Calculated properties

We ran HSE06 on a (10-10)-oriented trigonal Ca2PbBr6 surface in P-31m (film 18.9 angstroms in thickness) and found that its ionisation energy is 6.97 eV. We ran HSE06 on the (10-10) surface of Sc3Rh2In3 in P-62m (19.2 Å film) and found that its work function Φ is 3.46 eV. We ran MACE-MPA-0 (machine-learned potential) on a neutral Co vacancy (site 3 of 3) in tetragonal Mn2Fe9Co5 in P4/mmm (32-atom cell, μ_i = μ_i(pure element)) and found that its formation enthalpy is 2.02 eV. We ran PBEsol on the (110) surface of Hf2NiC in Cmcm (6.5 Å film) and found that its N(E) within ~0.2 eV of E_F is 0.598 states/eV per atom.